DFT results

| Compound | Space group | Case | Theory | Remark | Result |
|---|---|---|---|---|---|
| C$_{10}$H$_{10}$Cl$_4$N$_2$Pt | C2/m | pressure: 6 GPa | rVV10 | - | calculated smallest direct gap 0.949 eV |
| Ca$_4$H$_6$BrCl | C2/m | - | optB88-vdW | - | calculated smallest direct gap 2.004 eV |
| VNi6Si | P4/mmm | - | MACE-MPA-0 (machine-learned potential) | - | bulk modulus 216 GPa |
| Cs$_4$TaV$_3$N$_8$ | P$\bar{4}$m2 | in the unit cell of Cs$_4$TaNb$_3$N$_8$ | OFR2 | doubtful | hole mass (harmonic mean over directions) 0.325 m_e |
| CsRbMg2SbP | P-3m1 | - | SOGGA | - | calculated smallest direct gap 0.471 eV |
| Heusler AuAgZn$_2$ | - | - | PBEsol+SOC | - | bulk modulus 132 GPa |
| Nb$_3$Ru$_5$Ni$_4$ | Pmmm | (100) plane strained biaxially by -3% | r2SCAN+rVV10+SOC | - | density of states within about 0.4 eV of the Fermi level 0.763 states/eV per atom; energy relative to the unstrained cell 31.98 meV/atom; mean in-plane stress, positive in tension -13.47 GPa |
| In6WO12 | R-3 | +2.4% biaxial strain in the (10-10) plane | HSE06 hybrid DFT | - | calculated band gap 3.43 eV |
| SbNO$_2$F$_6$ | Cmmm | - | DFT-LDA | doubtful: it includes the strain energy of another functional's geometry | formation energy -1.87 eV per atom |
| SrPd$_4$O$_8$ | R$\bar{3}$m | - | HSE06 hybrid DFT | - | formation energy -0.61 eV per atom |
| In5GaAl2N4Sb4 | Pm | - | r2SCAN meta-GGA | - | mean distance from the Sb site to its 4 nearest neighbours 2.682 Å |
| Zr3IrCoNiAl3 | P-6 | +2.4% biaxial strain in the (0001) plane | MS0 | - | density of states within about 0.2 eV of the Fermi level 0.466 states/eV per atom |
| tetragonal AgLa₃N₃ | P4/mmm | - | vdW-DF-C09 | - | formation energy -1.40 eV per atom |
| BaCaHgP2 | Cmc21 | - | r2SCAN meta-GGA | - | volume 26.5 Å³ per atom |
| Mn$_2$N | P$\bar{3}$1m | magnetic moments in a 120° arrangement | DFT (PBEsol) | - | net magnetic moment 0.00 μB per atom |
| SrCoHgGa$_2$ | P4/mmm | - | DFT-LDA | - | reflectance at 589 nm 54.48 %; extinction coefficient at 589 nm 3.134; refractive index at 193 nm 0.991; extinction coefficient at 193 nm 1.871 |
| SrCa$_3$Cu$_4$ | P3m1 | -2% [1$\bar{1}$00] uniaxial strain | r2SCAN meta-GGA | - | density of states within about 0.2 eV of the Fermi level 0.527 states/eV per atom; energy relative to the unstrained cell 1.995 meV/atom; uniaxial stress, positive in tension -1.039 GPa |
| La$_2$FeCdO$_6$ | R$\bar{3}$ | - | r2SCAN meta-GGA | - | volume 13.1 Å³ per atom |
| CuTiF$_6$ | I4/m | - | SevenNet-l3i5 (machine-learned potential) | - | lowest optical phonon at the zone centre (negative if imaginary) -35.64 cm⁻¹ |
| CdGa4Sb4S | R3m | +0.8% uniaxial strain along [11-20] | HSE06 hybrid DFT | - | calculated band gap 0.72 eV |
| SrV$_2$MoO$_8$ | C2/m | - | PBEsol+DMFT | - | largest lasting moment of a d shell in the paramagnet 1.454 μB; largest instantaneous moment of a d shell 1.985 μB |
| C$_{18}$H$_{18}$Br$_2$N$_2$O$_2$ | P$\bar{1}$ | pressure: 1 GPa | rVV10 | - | calculated smallest direct gap 3.200 eV |
| AsS | P63mc | - | mBEEF | doubtful: it includes the strain energy of another functional's geometry | energy relative to the C2/c structure 654.4 meV/atom |
| Co$_2$NiPtAl$_4$ | Pmm2 | - | optB88-vdW | - | density of states within about 0.2 eV of the Fermi level 0.522 states/eV per atom; spin polarisation near the Fermi level 2.47 %; largest spin moment on one atom 0.510 μB |